DFT results

Task: estimate the r2SCAN result for an O atom (bonded to 1 In and 2 Zn; to 1 In, 2 Ga and 1 Zn without the defect; 2.81 Å from the defect) at an O vacancy (charge 0; the missing O was bonded to 2 In and 2 Zn; nearest metals In at 2.1 Å, In at 2.1 Å, Zn at 2.5 Å, Zn at 2.6 Å and Ga at 3.7 Å) in amorphous InGaZnO4 of low density (5.24 g/cm³) (remark: such values missed their lab check; a learned potential made the glass; includes a lasting rearrangement of the glass).
Answer: electric quadrupole coupling constant C_Q of the O-17 nucleus 4.29 MHz and ηQ 0.33

Task: estimate the LAK on r2SCAN geometries result for an O atom (bonded to 2 In and 1 Ga; 3.11 Å from the defect) at interstitial H (charge +1; as a hydroxyl; nearest metals Ga at 2.3 Å, Zn at 2.7 Å, In at 2.7 Å, Ga at 2.9 Å and In at 2.9 Å) in amorphous multicomponent oxide with In, Ga and Zn cations in a mole ratio of 1:3:2 (remark: such values missed their lab check; a learned potential made the glass).
Answer: electric quadrupole coupling constant C_Q of the O-17 nucleus 5.35 MHz

Task: estimate the LAK on r2SCAN geometries result for an O atom (bonded to 3 In at 2.13 to 2.28 Å) in amorphous multicomponent oxide with In, Ga and Zn cations in a mole ratio of 2:1:1 (defect-free, quenched sample 7) (remark: such values missed their lab check; a learned potential made the glass).
Answer: electric quadrupole coupling constant C_Q of the O-17 nucleus 4.36 MHz

Task: estimate the r2SCAN result for an O atom (bonded to 2 In and 1 Ga; 3.79 Å from the defect) at an O vacancy holding two H (charge 0; as two H on metals; the missing O was bonded to 2 In and 1 Ga; nearest metals Ga at 1.8 Å, In at 2.1 Å, In at 2.4 Å, Ga at 3.4 Å and Zn at 3.5 Å) in amorphous multicomponent oxide with In, Ga and Zn cations in a mole ratio of 3:1:2 (remark: such values missed their lab check; a learned potential made the glass; the sign means little, as η is near 1).
Answer: electric quadrupole coupling constant C_Q of the O-17 nucleus -5.23 MHz and ηQ 0.97